DFT results

As3Ca2Cs4Rb [I4/mmm]
functional: DFT (PBE)
arithmetic mean of the Voigt and Reuss shear moduli: 10.03 GPa
E_Hill: 25.18 GPa
elastic stiffness c11: 31.67 GPa
elastic stiffness c12: 14.04 GPa
elastic stiffness c13: 8.19 GPa
elastic stiffness c33: 30.62 GPa

Ni3O12TiY4 [P-1]
functional: SevenNet-0 (machine-learned potential)
arithmetic mean of the Voigt and Reuss shear moduli: 54.50 GPa
E_Hill: 144.1 GPa
maximum phonon frequency at Γ (simulation cell): 622.8 1/cm
energy of mixing ΔE_mix (reference states: YTiO3 and YNiO3, both in space group Pnma): -124.7 meV/atom
Poisson's ratio νH in the Hill approximation: 0.322
isotropic aggregate VP: 6.036 km/s

Cd2PbSe6Zn3 [Cm]
functional: PET-MAD-S 1.6 (machine-learned potential)
arithmetic mean of the Voigt and Reuss shear moduli: 17.62 GPa
E_Hill: 46.50 GPa
Poisson's ratio νH in the Hill approximation: 0.320
isotropic aggregate VP: 3.370 km/s
vt (polycrystal): 1.736 km/s
θD from the mean sound velocity: 195.1 K

BaSrZrTiO6 [Pmm2]
functional: rigid-ion Morse (force field)
remark: doubtful
arithmetic mean of the Voigt and Reuss shear moduli: 95.27 GPa
E_Hill: 241.3 GPa
maximum phonon frequency at Γ (simulation cell): 899.9 1/cm
Poisson's ratio νH in the Hill approximation: 0.266
isotropic aggregate VP: 7.267 km/s
vt (polycrystal): 4.101 km/s

BiS4Ta [Cm]
functional: PBE+D3(BJ)
arithmetic mean of the Voigt and Reuss shear moduli: 17.64 GPa
E_Hill: 45.73 GPa
Poisson's ratio νH in the Hill approximation: 0.296

GeHfO8SiTi [I-4m2]
functional: MACE-MPA-0 (machine-learned potential)
arithmetic mean of the Voigt and Reuss shear moduli: 70.38 GPa
E_Hill: 189.6 GPa
elastic stiffness c11: 291.2 GPa
elastic stiffness c12: 169.2 GPa
elastic stiffness c13: 139.4 GPa
elastic stiffness c33: 390.4 GPa

Si5Sn [Imm2]
functional: DFT (PBEsol)
arithmetic mean of the Voigt and Reuss shear moduli: 51.91 GPa
E_Hill: 128.5 GPa
Poisson's ratio νH in the Hill approximation: 0.238
Vickers hardness (empirical model): 7.838 GPa
isotropic aggregate VP: 6.823 km/s

ordered PbS0.8Se0.2 [Immm]
functional: DFT (PBE)
arithmetic mean of the Voigt and Reuss shear moduli: 29.19 GPa
E_Hill: 73.65 GPa
Poisson's ratio νH in the Hill approximation: 0.262
isotropic aggregate VP: 3.483 km/s
vt (polycrystal): 1.979 km/s

AlB3In2N6 [Cm]
functional: MACE-MPA-0 (machine-learned potential)
arithmetic mean of the Voigt and Reuss shear moduli: 45.19 GPa
E_Hill: 122.2 GPa
maximum phonon frequency at Γ (simulation cell): 1026 1/cm
energy of mixing ΔE_mix (reference states: AlBN2 and InBN2, both in space group Cm): 2.261 meV/atom

CaHfIrZn [F-43m]
functional: PET-MAD-S 1.6 (machine-learned potential)
arithmetic mean of the Voigt and Reuss shear moduli: 26.15 GPa
E_Hill: 72.44 GPa
elastic stiffness c11: 155.8 GPa
elastic stiffness c12: 80.05 GPa
elastic stiffness c44: 20.33 GPa
Poisson's ratio νH in the Hill approximation: 0.385

Ga2In2Se3Te [P3m1]
functional: PBE+D3(BJ)
remark: doubtful
arithmetic mean of the Voigt and Reuss shear moduli: 12.89 GPa
E_Hill: 33.42 GPa
elastic stiffness c11: 58.85 GPa
elastic stiffness c12: 29.48 GPa
elastic stiffness c13: 11.00 GPa
elastic stiffness c33: 38.39 GPa

GeHfMg2O6 [Cm]
functional: MACE-MPA-0 (machine-learned potential)
remark: doubtful: it relaxed to a cell whose proportions differ from the given one's by over 8%
arithmetic mean of the Voigt and Reuss shear moduli: 42.96 GPa
E_Hill: 115.2 GPa
maximum phonon frequency at Γ (simulation cell): 727.6 1/cm
energy of mixing ΔE_mix (reference states: MgGeO3 and MgHfO3, both in space group C2/m): 36.00 meV/atom
Poisson's ratio νH in the Hill approximation: 0.342
isotropic aggregate VP: 5.690 km/s

AlGaHfSc [Imma]
functional: MACE-MPA-0 (machine-learned potential)
arithmetic mean of the Voigt and Reuss shear moduli: 57.39 GPa
E_Hill: 142.6 GPa
maximum phonon frequency at Γ (simulation cell): 296.8 1/cm
Poisson's ratio νH in the Hill approximation: 0.242
isotropic aggregate VP: 4.865 km/s
vt (polycrystal): 2.837 km/s

Al3Nb3N8 [Pm]
functional: SevenNet-l3i5 (machine-learned potential)
arithmetic mean of the Voigt and Reuss shear moduli: 42.03 GPa
E_Hill: 112.6 GPa
maximum phonon frequency at Γ (simulation cell): 877.7 1/cm
Poisson's ratio νH in the Hill approximation: 0.340
isotropic aggregate VP: 6.510 km/s
vt (polycrystal): 3.207 km/s

CuNi2Sn [Ama2]
functional: MACE-MPA-0 (machine-learned potential)
arithmetic mean of the Voigt and Reuss shear moduli: 52.02 GPa
E_Hill: 138.8 GPa

MgCdS2O8 [Amm2]
functional: MACE-MPA-0 (machine-learned potential)
arithmetic mean of the Voigt and Reuss shear moduli: 29.38 GPa
E_Hill: 75.95 GPa
maximum phonon frequency at Γ (simulation cell): 1132 1/cm
Poisson's ratio νH in the Hill approximation: 0.292
isotropic aggregate VP: 5.241 km/s
vt (polycrystal): 2.839 km/s

CuAlTi2O6 [R3]
functional: MACE-MPA-0 (machine-learned potential)
arithmetic mean of the Voigt and Reuss shear moduli: 74.97 GPa
E_Hill: 198.7 GPa
elastic stiffness c11: 333.6 GPa
elastic stiffness c12: 176.5 GPa
elastic stiffness c13: 107.0 GPa
elastic stiffness c33: 280.5 GPa

Co3Ge2S2 [R-3m]
functional: PET-OMat-S (machine-learned potential)
arithmetic mean of the Voigt and Reuss shear moduli: 63.93 GPa
E_Hill: 160.1 GPa
elastic stiffness c11: 183.7 GPa
elastic stiffness c12: 68.24 GPa
elastic stiffness c13: 63.96 GPa
elastic stiffness c33: 210.2 GPa

As4AuBa4LiPt2 [Imm2]
functional: PET-MAD-S 1.6 (machine-learned potential)
arithmetic mean of the Voigt and Reuss shear moduli: 30.07 GPa
E_Hill: 76.50 GPa
maximum phonon frequency at Γ (simulation cell): 414.5 1/cm
energy of mixing ΔE_mix (reference states: Ba2PtAuAs2 and Ba2PtLiAs2, both in space group P-6m2): -3.500 meV/atom
Poisson's ratio νH in the Hill approximation: 0.272
isotropic aggregate VP: 3.566 km/s

NaGaSSe [P3m1]
functional: DFT (PBE)
arithmetic mean of the Voigt and Reuss shear moduli: 22.89 GPa
E_Hill: 59.42 GPa
elastic stiffness c11: 97.75 GPa
elastic stiffness c12: 43.18 GPa
elastic stiffness c13: 19.07 GPa
elastic stiffness c33: 87.51 GPa

AgCoCu [I4mm]
functional: EAM (force field)
arithmetic mean of the Voigt and Reuss shear moduli: 39.65 GPa
E_Hill: 108.0 GPa
elastic stiffness c11: 193.0 GPa
elastic stiffness c12: 79.92 GPa
elastic stiffness c13: 119.8 GPa
elastic stiffness c33: 151.3 GPa

Al4CdSe8Zn [C2]
functional: PET-OMAD-S (machine-learned potential)
arithmetic mean of the Voigt and Reuss shear moduli: 22.25 GPa
E_Hill: 55.91 GPa
maximum phonon frequency at Γ (simulation cell): 386.9 1/cm
energy of mixing ΔE_mix (reference states: CdAl2Se4 and ZnAl2Se4, both in space group I-4): 3.825 meV/atom
Poisson's ratio νH in the Hill approximation: 0.256
isotropic aggregate VP: 3.902 km/s

AlB2Ga3P6 [Cm]
functional: PET-OMAD-S (machine-learned potential)
arithmetic mean of the Voigt and Reuss shear moduli: 58.18 GPa
E_Hill: 145.9 GPa
maximum phonon frequency at Γ (simulation cell): 658.0 1/cm
energy of mixing ΔE_mix (reference states: GaBP2 and GaAlP2, both in space group R3m): -3.839 meV/atom

MgBiSbO6 [P42nm]
functional: SevenNet-l3i5 (machine-learned potential)
arithmetic mean of the Voigt and Reuss shear moduli: 66.91 GPa
E_Hill: 171.9 GPa
maximum phonon frequency at Γ (simulation cell): 670.9 1/cm
energy of mixing ΔE_mix (reference states: MgBi2O6 and MgSb2O6, both in space group P42/mnm): 3.413 meV/atom
Poisson's ratio νH in the Hill approximation: 0.284
isotropic aggregate VP: 5.784 km/s